Calculated properties

crystal	space group	system	functional	remark	result
initially bare β-Si3N4(10-10), after adsorbing 13.6 Cl per nm²	-	1.32 nm² cell	r2SCAN+rVV10	a rebuilt layer, which a real surface needn't reach; from a provisional projection	mean ICOHP of the intact back bonds to N before the modification (surface Si bonded to 1 Cl of the added atoms) -8.45 eV; mean ICOHP of the intact back bonds to N after the modification (surface Si bonded to 1 Cl of the added atoms) -8.04 eV
C interstitial at the asymmetric Σ75 (3 -4 0)/(2 -11 10) GB (θ = 52.2°) in CsCl-structured RuAl	-	site ranked 16 of 125 from the most stable by a learned potential, 0.75 solute atoms per nm²	r²SCAN	not checked against measurements	segregation energy from its most stable site in bulk RuAl (negative if bound) -0.48 eV
clean (111) facet of Pt	-	reaction [C6H15O3Si]* + Ru(tmm)(CO)3 → [C6H15O3Si]Ru(tmm)(CO)2* + CO (Ru(tmm)(CO)3 = tricarbonyl(trimethylenemethane)ruthenium) at a full inhibitor layer of trimethoxy(propyl)silane (bound by Si(nPr)(OMe)3 → SiC6H15O3* + ½ H2; 1.8 per nm²), 1.67 nm² cell	rev-vdW-DF2//r2SCAN+rVV10	not checked against measurements	reaction energy (from the separated reactants to the adsorbed products) 0.97 eV; reaction energy (from the separated reactants to the separated products) 1.17 eV
monoclinic HfO2	P21/c	Mo on Hf's site, charge 0, spin 1, about C1 symmetry, nucleus: O with 2 Hf at 2.04 to 2.11 Å and 1 Mo at 2.05 Å, 2.05 Å from the atom with the most spin	HSE06	-	isotropic ¹⁷O hyperfine coupling a 1.55 MHz; axial ¹⁷O hyperfine coupling b (A∥ = a + 2b) -3.30 MHz; quadrupole coupling eQVzz/h of ¹⁷O -3.02 MHz; field-gradient asymmetry η 0.31; net spin on the atom (in its Voronoi cell) 0.076 electrons; net p spin on the atom (in its PAW sphere) 0.031 electrons